First-principles data

With r²SCAN, we obtain for tetragonal Mg3BN3(110) (P4/mmm) (slab thickness = 8.7 Å) an electron affinity of 2.94 eV. With HSE, we obtain for the (100) surface of Cd4HgSSe4 (Imm2) (6.4 Å film) an electron affinity of 4.07 eV.